First-principles data

1. hexagonal In3 Ir2 Y3 [P-62m]: r2SCAN resistivity ρ at 300 K 54.0 uOhm cm
2. orthorhombic Mg1 Mo1 O4 Sc1 [Imma], at 300 K: r2SCAN+U median MFP of heat-carrying phonons 210 nm, median speed of heat-carrying phonons 3.7 km s⁻¹, κ-weighted median phonon relaxation time 46 ps
3. delafossite CuRhO2 [R-3m], holes: r2SCAN + SOC (remark: The undoped crystal's own electrons and holes change the coefficient by 10 μV/K or more up to 10¹⁹ per cm³ at 900 K, and the second set's often at heavier doping and lower temperature too. Those values, of which some even have their sign reversed, hang on the gap, and on giving electrons and holes the same relaxation time. r2SCAN usually makes a gap too narrow. HSE06 gives these bands a gap of 2.26 eV) Seebeck coefficient at room temperature and a carrier concentration of 1e+18 cm⁻³ 741 μV/K, Seebeck coefficient at room temperature and a carrier concentration of 1e+19 cm⁻³ 543 μV/K, Seebeck coefficient at room temperature and a carrier concentration of 1e+20 cm⁻³ 344 μV/K, Seebeck coefficient at room temperature and a carrier concentration of 1e+21 cm⁻³ 150 μV/K
4. Sc3Se2S2 [C2/m]: r2SCAN Sc-projected ⟨ω_ph⟩ 198 cm^-1, Se-projected ⟨ω_ph⟩ 150 cm^-1, S-projected ⟨ω_ph⟩ 252 cm^-1
5. Al4Sb3As [P-43m]: r2SCAN and r2SCAN+rVV10 static relative permittivity 11.3
6. tetragonal Bi1 Li1 O4 Pd2 [P4/nmm], at 600 K: r2SCAN median group velocity v_g of the heat carriers in the direction of maximum thermal conductivity 1.5 km s⁻¹, median phonon scattering time for heat-carrying modes in the direction of best heat conduction 17 ps
7. orthorhombic Cs2 Te5 [Cmcm]: r2SCAN + SOC (remark: The undoped crystal's own electrons and holes change the coefficient by 10 μV/K or more up to 10¹⁸ per cm³ at 600 K and up to 10¹⁹ at 900 K, and the second set's often at heavier doping and lower temperature too. Those values, of which some even have their sign reversed, hang on the gap, and on giving electrons and holes the same relaxation time. r2SCAN usually makes a gap too narrow. HSE06 gives these bands a gap of 0.83 eV) thermopower S (undoped, T = 300 K) -196 μV/K, thermopower S (undoped, T = 600 K) -158 μV/K, thermopower S (undoped, T = 900 K) -177 μV/K
8. AgScZrS4 [Imma], at 600 K: r2SCAN lattice thermal conductivity along the a axis 1.4 W/(m K), κ_lat (b axis) 1.2 W/(m K), LTC along the c-axis 1.2 W/(m K)
9. triclinic C4H8Li2O8 [P-1], electrons as charge carriers: HSE06 + SOC Seebeck coefficient at room temperature and a carrier concentration of 1e+18 cm⁻³ -684 μV/K, Seebeck coefficient at room temperature and a carrier concentration of 1e+19 cm⁻³ -485 μV/K, Seebeck coefficient at room temperature and a carrier concentration of 1e+20 cm⁻³ -287 μV/K, Seebeck coefficient at room temperature and a carrier concentration of 1e+21 cm⁻³ -89 μV/K
10. monoclinic Ag1 Cr1 S4 Zr1 [P2/m]: r2SCAN constant-volume specific heat (Cv, 298 K) 0.419 J/g·K
11. Ga-1212 (Sr2YCu2GaO7), at 600 K: r2SCAN frequency at 50% cumulative lattice thermal conductivity for 100 nm grains 79 cm^-1, frequency at 90% cumulative lattice thermal conductivity for 100 nm grains 501 cm^-1
12. CdHPO3 [R-3]: r2SCAN rms atomic displacement of cadmium per Cartesian direction at 0 K 0.040 Å, rms atomic displacement of hydrogen per Cartesian direction at 0 K 0.132 Å, rms atomic displacement of phosphorus per Cartesian direction at 0 K 0.045 Å, rms atomic displacement of oxygen per Cartesian direction at 0 K 0.063 Å
13. orthorhombic Mn1 O1 Se1 [Pnma], at 600 K: r2SCAN+rVV10 phonon frequency below which 50% of the heat is carried 68 cm^-1, phonon frequency below which 90% of the heat is carried 135 cm^-1
14. tetragonal Ag1 Al4 Ga1 S8 [P-42m], holes: r2SCAN + SOC (PF/τ)_max (300 K) 16 ×10¹⁰ W/(m K² s), (PF/τ)_max (600 K) 31 ×10¹⁰ W/(m K² s), (PF/τ)_max (900 K) 42 ×10¹⁰ W/(m K² s)
15. PMCA copper zinc tin sulfide, at 300 K: r2SCAN cubic anharmonic force as a percentage of the harmonic force at classical thermal displacements 22, % of heat-carrying phonon scattering from 4ph processes 18, percent of lattice heat conduction due to interband phonon tunneling 1
16. tetragonal Ga1 Re1 Si1 [P4/nmm], electrons as charge carriers: r2SCAN + SOC (remark: The undoped crystal's own electrons and holes change the coefficient by 10 μV/K or more up to 10¹⁸ per cm³ at 300 K, up to 10¹⁹ at 600 K and up to 10²⁰ at 900 K, and the second set's often at heavier doping and lower temperature too. Those values hang on the gap, and on giving electrons and holes the same relaxation time. HSE06 gives these bands a gap of 0.63 eV) peak relaxation-time-normalized power factor at room temperature with S at least 100 μV K⁻¹ in absolute value 17 ×10¹⁰ W/(m K² s)
17. CsVMo2O8 [P-3m1]: r2SCAN+U (remark: has imaginary modes) frequency of the highest phonon mode 973 cm^-1, zone-center wavenumber ν_LO of the highest longitudinal mode 963 cm^-1
18. triclinic Ga2 S1 Te3 Zn1 [P1]: r2SCAN+rVV10 and r2SCAN largest thickness-shear coupling k² 0.4 %, thin-film piezo coefficient e31f (max.) 0.10 C/m², largest piezoelectric energy harvesting (PEH) figure of merit 0.09 GPa
19. cubic F6 V1 Zr1 [Fm-3m], Zr 3d5/2 core electrons: HSE06 core-level binding energy referenced to the VBM 181.92 eV
20. trigonal Bi1 Ir1 Mg1 O6 [P-31c]: r2SCAN rms atomic displacement of bismuth per Cartesian direction at 298 K 0.075 Å, rms atomic displacement of magnesium per Cartesian direction at 298 K 0.084 Å, rms atomic displacement of iridium per Cartesian direction at 298 K 0.058 Å, rms atomic displacement of oxygen per Cartesian direction at 298 K 0.080 Å
21. orthorhombic hafnium digermanide [Cmcm], Hf 4f core electrons, reference: hafnium, in space group 194: r2SCAN XPS binding energy referenced to E_F 14.96 eV, shift in binding energy 0.76 eV, initial-state component of the XPS chemical shift 0.69 eV, BE shift due to core-hole screening 0.07 eV
22. orthorhombic Al1 Ca3 Sb3 [Pnma], at 600 K: r2SCAN+rVV10 κ_L ∥ a (within one 100 nm grain) 0.81 W/(m K), intragranular κ_lat along the b axis (grain size 100 nm) 1.2 W/(m K), grain-interior phonon thermal conductivity parallel to c at 100 nm grain size 0.56 W/(m K)
23. SrAu2SnS4 [I222]: r2SCAN+rVV10 and r2SCAN elastic stiffness C44 2.1 GPa, elastic stiffness C55 15.7 GPa, elastic stiffness C66 6.5 GPa
24. Sr6Fe(CN2)2N3 [P21212]: r2SCAN and PBEsol+U strongest infrared line wavenumber 2012 cm^-1, maximum IR mode intensity 2902 km/mol, sum of IR intensities 11986 km/mol